Formula  Space group  Theory  NN Cu–Sb separation [Å]  NN Yb–Cu separation [Å]  NN Eu–Sb separation [Å]
trigonal EuYbCu<sub>2</sub>Sb<sub>2</sub>  P-3m1  r2SCAN meta-GGA  2.57  3.19  3.34